Simulation summary

- a-InGaZnO₄ at a low density of 4.75 g/cm³, O vacancy holding one H (charge 0; as H on metal; the missing O was bonded to 3 In; nearest metals In at 1.8 Å, In at 2.0 Å, In at 2.2 Å, Zn at 3.1 Å and Zn at 3.3 Å): hybrid DFT (HSE06) (remark: not checked against measurements; a learned potential made the glass; it may ionize in a larger cell) energy relative to the average of the two neighboring charge states (positive if this form is never stable) 0.57 eV
- amorphous oxide of Ga and Zn in the atomic ratio 1:5, interstitial H (charge 0; as H on metal; nearest metals Zn at 1.7 Å, Zn at 1.8 Å, Zn at 2.4 Å, Zn at 2.7 Å and Zn at 3.4 Å): hybrid DFT (HSE06) (remark: not checked against measurements; a learned potential made the glass; the structure isn't a minimum in HSE06) energy relative to the mean of the two neighbouring charge states, positive if this form is never stable, counting only the hydride at -1 2.09 eV
- amorphous In-Ga-Zn oxide (In:Ga:Zn = 1:2:1), O vacancy holding one H (charge 0; as H on metal; the missing O was bonded to 2 Ga and 1 Zn; nearest metals Zn at 1.7 Å, Ga at 1.9 Å, Ga at 1.9 Å, Ga at 3.1 Å and Zn at 3.3 Å): hybrid DFT (HSE06) (remark: not checked against measurements; a learned potential made the glass; it may ionize in a larger cell) energy relative to the average of the two neighboring charge states (positive if this form is never stable) 1.00 eV